First-principles data

The band of the twist of CH2 bonded to C and N (mixed with the twist of CH2 bonded to two C; rock of CH2 bonded to C and N; the lower in wavenumber of 2 such; one mode per cell) at the reacting site after the step O-H* + SiMe3(NC4H8) → O-SiMe2(NC4H8)* + CH4 on OH-terminated amorphous SiO2 (4.1 OH nm⁻²) (computational cell 1.5 nm² in area) was studied in r²SCAN+rVV10 (remark: one small patch, and a learned potential made the glass; the product may have lower forms), where its participation of the named motion in the band equals 27 %.